* an Al vacancy near the interface of SiO2 on the polar faces of Al0.25Ga0.75N, 5.9 Å into the Al0.25Ga0.75N from interface 1, the metal face, (0001), of Al0.25Ga0.75N against SiO2, at a site bonded to 4 N, Fermi level at the VBM of Al0.25Ga0.75N, against fcc Al: r2SCAN meta-GGA (remark: one site in one model; not checked against measurements) formation energy (q = -1) 9.71 eV
* ferroelectric orthorhombic hafnium oxide, Sr-Sr pair (Sr$_\text{Hf}$–Sr$_\text{Hf}$), charge 0, spin 1, about C1 symmetry, nucleus: O with 2 Hf at 2.02 to 2.07 Å, 1 O at 2.23 Å and 1 Sr at 2.57 Å, 3.14 Å from the atom with the most spin: r2SCAN on HSE06 geometries (remark: the electron may be partly the host's own) eQV_zz/h at the ¹⁷O nucleus -7.96 MHz, spin-up minus spin-down electron count in the atom's Voronoi cell 0.485 electrons
* amorphous In-Ga-Zn oxide (In:Ga:Zn = 2:1:3), O atom (bonded to 4 Zn; 2.99 Å from the defect) at an O vacancy (charge +2; the missing O was bonded to 1 In, 1 Ga and 2 Zn; nearest metals Zn at 2.1 Å, Zn at 2.3 Å, In at 2.4 Å, Ga at 2.4 Å and Zn at 3.3 Å): r2SCAN meta-GGA (remark: such values missed their lab check; a learned potential made the glass) C_Q(¹⁷O) -1.82 MHz, EFG asymmetry parameter η 0.71
* the reaction MoCp2Cl2* → MoCp2Cl* + Cl* on Mo(110) precovered with 11.4 Si per nm², 1.75 nm² cell: harmonic transition-state theory on RPBE//rev-vdW-DF2 (remark: may be too fast, as any rise to the separated fragments isn't counted) log10 of the reactive uptake coefficient per gas-surface collision at T = 300 °C -6.7
* dissociation of adsorbed Ru(acac)2(CO)$_2$ into Ru(CH$_3$C(O)CHC(CH$_2$)O)(acac)(CO)$_2$* and H* over Ru(10$\bar{1}$5) at a precoverage of 5.9 CO per nm², 1.69 nm² cell, acac: acetylacetonate: RPBE//rev-vdW-DF2 (remark: any barrier to entering the layer is left out) transition-state energy referenced to the vapour-phase reactant 3.34 eV
* amorphous indium gallium zinc oxide with an atomic ratio of In:Ga:Zn = 2:3:1, O atom (bonded to 2 In and 1 Ga at 1.84 to 2.21 Å), defect-free, quenched sample 6: r2SCAN with semicore states (remark: such values missed their lab check; a learned potential made the glass) C_Q(¹⁷O) 5.61 MHz
* mixed-dimer GaP(001)-(2×4) surface, otherwise clean, reaction AsH3(g) + Cl* → AsH2* + HCl(g) (exchange with a surface group; the molecule's H atom bonds to the surface group's Cl atom, and the rest of the molecule stays on the surface) at a surface Ga atom, a neighbouring P bears H, 2.36 nm² cell: r2SCAN+rVV10 vibrational zero-point contribution to the energy barrier from the adsorbed state -0.06 eV, zero-point energy correction to the transition-state energy relative to the separated reactants -0.02 eV, zero-point energy correction to the reaction energy (separated reactants to separated products) -0.02 eV
* Te-doped 2H-WS$_2$ (P63/mmc) with 2.08% of S sites substituted (7.7×10²⁰ cm⁻³), bulk layered crystal, periodic array of neutral dopants, at the undoped r2SCAN+rVV10 lattice, no spin-orbit coupling: HSE06 on r2SCAN+rVV10 geometries (remark: not checked against measurements) ΔE of the lowest split CBM level (doped minus undoped) -0.053 eV, Bloch spectral weight of the lowest-lying level of the split CB edge 74 %, doping-induced energy shift of the second level from the bottom of the split CB edge manifold 0.030 eV, unfolded spectral weight of the second-lowest component of the split conduction band minimum 24 %
* bare Co(0001), surface Co atom (bonded to 9 Co, and to O of the adsorbate; 0.1 Å above the adsorbate-free surface's top heavy atom; one of 3 alike) beside intact adsorbed OH, coverage 1.19 per nm²: RPBE ΔSCF on r2SCAN+rVV10 geometries (remark: its calibration, in a metal, may not carry over; about the mean of a spin-split line) Co 2p3/2 core-level binding energy relative to E$_F$ (calibrated against one experimental peak) 778.14 eV
* gaseous HfF, name: hafnium monofluoride: binary-encounter-Bethe (BEB) theory on Hartree-Fock orbitals with an ωB97M-V threshold (remark: not checked against measurements; its ionization threshold is unsure) k$_{iz}$ (Maxwellian, T$_e$ = 2 eV) 1.5e-15 m³/s, k$_{iz}$ (Maxwellian, T$_e$ = 3 eV) 6.6e-15 m³/s, k$_{iz}$ (Maxwellian, T$_e$ = 5 eV) 2.5e-14 m³/s
* H-terminated Si$_{0.5}$Ge$_{0.5}$(100)-(2×1) with one H per dimer atom, etch step (*Si)2GeH2 → the surface without it + GeH2(g) (GeH2 leaving; once the site has reacted with 1 H2), at the Ge that starts bonded to H at 1.53, H at 1.54, Si at 2.39 and Si at 2.40 Å, whose 2.40 Å bond breaks, whose 2.39 Å bond breaks, 1.22 nm² cell: r2SCAN+rVV10 (remark: this method missed its lab check on desorption; one random arrangement of the alloy) reaction energy for infinitely separated products 4.40 eV
* Ge(110) covered by 1 ML H (one per top Ge atom), etch step (*Ge)(*GeH)2GeI + I(g) → (*GeH)2GeI2 + *Ge• (I• breaking the Ge-Ge back bond), 1.36 nm² cell: HSE06-D3(BJ)//r2SCAN+rVV10 with a ωB97M-V cluster correction (remark: not checked against measurements; without the halogen atom's spin-orbit coupling) adsorption energy of the unreacted molecule (negative = exothermic) -0.45 eV, reaction energy from the separated reactants to the product -0.48 eV
* amorphous oxide of In and Ga in the atomic ratio 1:2, Ga atom (bonded to 4 O; 3.55 Å from the defect) at interstitial H (charge +1; as a hydroxyl; nearest metals Ga at 2.4 Å, Ga at 2.4 Å, Ga at 3.0 Å, Ga at 3.1 Å and In at 3.4 Å): r2SCAN meta-GGA (remark: not checked against measurements; a learned potential made the glass; without the cell's charged background, about 0.2 eV higher per unit of positive charge; with the core hole its sign may differ) ΔE$_B$(Ga 1s, initial state) with respect to the pristine-film Ga average 0.49 eV, Ga 1s binding energy shift without final-state effects, relative to the same atom in the absence of the defect 0.06 eV
* N on Si's site with added H near the interface of nitrided SiO2 on Si(001), 4.2 Å into the Si from interface 1: r2SCAN meta-GGA (remark: one site in one model; not checked against measurements) E$_{bind}$ of H (isolated-atom reference, positive = stable against loss of the atom), same charge 0 with and without the atom 3.19 eV, H binding energy with respect to the isolated atom, Fermi energy at the valence-band edge of Si (positive if binding is favourable) 3.19 eV, E$_{bind}$ (isolated H atom reference, E$_F$ = E$_V$ + E$_g$/2 of Si, > 0 if bound) 3.19 eV, BE relative to gas-phase atomic H (E$_C$ − E$_F$ = 0 in Si, positive = favorable binding) 3.12 eV
* amorphous InGaZnO4, nearest metal to an H on metal at interstitial H (charge -1): r2SCAN ΔSCF (remark: not checked against measurements; a learned potential made the glass; without the cell's charged background, about 0.2 eV higher per unit of positive charge; some sites include a lasting rearrangement of the glass; most sites probably have a lower form) lowest Zn 2p binding energy shift among 31 Zn sites with respect to the Zn average in the defect-free film -0.56 eV, Zn 2p core-level binding energy shift relative to the Zn average in the defect-free film (maximum over 31 sites where the atom is Zn) 0.52 eV, ΔBE(Zn 2p) vs. the defect-free film's Zn mean, avg. of the 19 sites bonded to 3 O + 1 H 0.03 eV
* zinc-blende GaAs (space group F-43m), Pd on Ga's site, in its lowest form at each charge: DD-r2SCAN (remark: the spin is unsure) Ω$_{rel}$ at q = 0 0.4 Å3, rate of change of formation energy with (001) in-plane biaxial tensile strain at charge 0 -2 meV/%, dE_f/dε (uniaxial stress ∥ [110], tensile ε > 0, q = 0) -1 meV/%
* 4H-silicon carbide, Mg-P pair (Mg$_\text{Si}$–P$_\text{C}$), 4H polytype, charge +1, spin 1, on the quasi-cubic site of C and the quasi-cubic site of Si, about Cs symmetry, nucleus: Si with 4 C at 1.85 to 1.88 Å, 1.85 Å from the atom with the most spin, mean of 2 alike, the lower in isotropic coupling's size of 2 such: r2SCAN on HSE06 geometries spin-up minus spin-down electron count in the atom's Voronoi cell -0.002 electrons
* bare β-Ga2O3(010), band of the rock of CH3 bonded to N (mixed with the antisymmetric deformation of CH3 bonded to N; the highest in wavenumber of 3 such; one mode per cell) at the reacting site after the step SiMe3(NMe2) → SiMe3* + NMe2*, 1.4 nm² cell: DFT (PBEsol) (remark: not checked against measurements; the product may have lower forms; rough, from few k-points) in-plane IR intensity per cell (x + y) 2.4 km/mol
* Cd adatom on a free-standing 1T-SnS$_2$ monolayer containing a single top-layer S vacancy: HSE06+rVV10 on r2SCAN+rVV10 geometries (remark: not checked against measurements; may not be converged; a trap on the path costs more to leave; from below, a trap on the path costs more to leave) activation energy for passing through the sheet from above, starting from the landing site 1.15 eV, E$_b$(bottom→top) through the sheet, referenced to the landing site 0.72 eV
* [Ce(C$_2$H$_3$O$_2$)(OH)(H$_2$O)$_6$]²⁺ in aqueous solution, tricapped trigonal prismatic, singlet, ligand bound by 2 carboxyl O; ligand, in any protonation state: acetate: B3LYP-D4/C-PCM with no outer waters length of the O–H bond to the most positive H atom 0.972 Å, zero-point energy (ZPE) 539.4 kJ mol⁻¹, coordination number of the Ce center 9
* dissociation of adsorbed SiF$_3$I into adsorbed SiF$_2$I and F on Mo/Si-terminated tetragonal MoSi$_2$(110): harmonic transition-state theory on r2SCAN+rVV10//rev-vdW-DF2 (remark: the same calculation in rev-vdW-DF2 missed its lab check on barriers; only an estimate, as no saddle converged) log10 k$_f$(200 °C) in s⁻¹ 6.2, log10 k$_f$(300 °C) in s⁻¹ 7.3, log10 k$_f$(400 °C) in s⁻¹ 8.2, log10 of the reverse reaction rate per site in s⁻¹ at unit coverages and 300 °C -0.2, log10 of the reactive uptake coefficient per gas-surface collision at T = 300 °C -2.0
* bare anatase TiO$_2$(001) after chlorine-for-oxygen substitution (7.0 O nm⁻² replaced, Cl:O exchange ratio 2:1), 1.28 nm² cell: r2SCAN+rVV10 (remark: a rebuilt layer, which a real surface needn't reach; from a provisional projection; the starting surface has a lower form) avg. ICOHP(Ti–O) before modification (intact back bonds, lifted surface Ti bound to 3 added Cl) -2.69 eV, mean ICOHP per surviving Ti–O back bond on the modified surface (lifted surface Ti bonded to 3 of the added Cl atoms) -6.35 eV
* surface step Co(CO)$_2$(ads) → Co(CO)(ads) + CO(ads) on Al/Co-terminated CoAl(110) with a preadsorbed AlCl coverage of 5.5 nm⁻², 0.91 nm² cell: r2SCAN+rVV10//rev-vdW-DF2 (remark: the same calculation in rev-vdW-DF2 missed its lab check on clean surfaces' barriers; no saddle, as the path falls straight to the products; the slab's lower magnetic state isn't used; the top lies below the separated reactants or products) peak energy of the proposed pathway relative to the adsorbed products at infinite separation 0.29 eV
* amorphous oxide of In and Zn in the atomic ratio 5:1, O atom (neighbours In at 2.09 Å (which has 6 O), In at 2.09 Å (6 O), In at 2.13 Å (6 O)), defect-free, quenched sample 1, 1 eV broadening, energy scale calibrated to ZnO's measured peak: r2SCAN with half a core hole (remark: such values missed their lab check; a learned potential made the glass) E$_{onset}$ (O K-edge, σ = 0.25 Mb) 531.14 eV, centre of gravity of the oxygen K-edge X-ray absorption spectrum over 528–548 eV 538.18 eV, photon energy of the 1st of 3 absorption maxima at the oxygen K edge 533.3 eV, O K-edge NEXAFS peak energy (2nd peak out of 3) 537.8 eV, O K-edge absorption peak energy (3rd of 3 peaks) 539.8 eV
* amorphous In-Zn oxide (In:Zn = 2:1), In atom (neighbours O at 2.09, 2.11, 2.11, 2.16 and 2.36 Å; H at 1.98 Å; nearest metal Zn at 3.31 Å; 1.95 Å from the defect) at an O vacancy holding one H (charge +1; as H on metal; the missing O was bonded to 3 In and 1 Zn; nearest metals In at 1.9 Å, In at 2.3 Å, In at 2.3 Å, Zn at 2.7 Å and In at 3.3 Å): HSE06 on r2SCAN geometries (remark: such values missed their lab check, which had only other elements; a learned potential made the glass; the sign means little, as η is near 1) ¹¹⁵In nuclear quadrupole coupling constant (C_Q) 138 MHz, EFG asymmetry parameter η 0.99
* palladium (space group #225), F–vacancy complex, F next to 12 Pd: r2SCAN meta-GGA (remark: not checked against measurements; run without spin, though r2SCAN would give the crystal moments) interstitial F–vacancy binding energy without zero-point correction (positive = attractive) 2.29 eV, E$_b$ of interstitial F to the vacancy (with ZPE, E$_b$ > 0 for attraction) 2.33 eV
* antipolar orthorhombic Pbca HfO$_2$ with cation fractions of 6.25% magnesium and 12.5% niobium, stress-free, one quasi-random Hf26Nb4Mg2O64 cell: r2SCAN+rVV10 (remark: not checked against measurements) computed band-gap energy (counting any defect levels) 3.02 eV
* α-Al2O3 (space group R-3c), N on O's site next to interstitial Cu, charge -1, spin 1/2, about C1 symmetry, nucleus: O with 4 Al at 1.85 to 2.08 Å, 2.08 Å from the atom with the most spin: r2SCAN on HSE06 geometries (remark: this charge is never the stable one; the sign means little, as η is near 1) eQV_zz/h at the ¹⁷O nucleus 2.48 MHz
* fluorine interstitial defect in amorphous In-Ga-Zn oxide of metal composition In:Ga:Zn = 5:1:3, mean over sites: r2SCAN meta-GGA (remark: a learned potential made the glass; not checked against measurements; a lower hop is often missed; one hop doesn't show how mobile it is) minimum single-hop activation energy for F migration, q = -1 0.93 eV
* amorphous oxide of In and Ga in the atomic ratio 1:5, Ga atom (neighbours O at 1.82, 1.83 and 1.86 Å; H at 1.61 Å; nearest metal Ga at 3.02 Å; 1.61 Å from the defect) at an O vacancy holding one H (charge +1; as H on metal; the missing O was bonded to 1 In and 2 Ga; nearest metals Ga at 1.7 Å, In at 2.1 Å, Ga at 2.3 Å, Ga at 3.2 Å and Ga at 3.4 Å): r2SCAN meta-GGA (remark: such values missed their lab check; a learned potential made the glass) ⁷¹Ga NMR quadrupolar coupling parameter C_Q -17.3 MHz, EFG asymmetry parameter η 0.75
* bare W(100) slab, one impact of a neutral 25 eV He atom, incident along the normal, on a line that passes 1.63 Å from W at the top and 1.06 Å from W 1.5 Å below the top, slab at 0 K, at the moment of the greatest force on the projectile: r2SCAN molecular dynamics (remark: the slab is thin for this impact; one trajectory, not a mean) depth of the incident particle beneath the highest host atom (negative when above) 3.79 Å
* amorphous oxide of In and Zn in the atomic ratio 1:1, Zn atom (neighbours O at 1.92, 1.96, 2.00 and 2.07 Å; nearest metal Zn at 2.81 Å), defect-free, quenched sample 5: LAK ΔSCF on r2SCAN geometries (remark: not checked against measurements; a learned potential made the glass) XPS chemical shift ΔE$_b$ of the Zn 2p level relative to its mean in the defect-free film -0.16 eV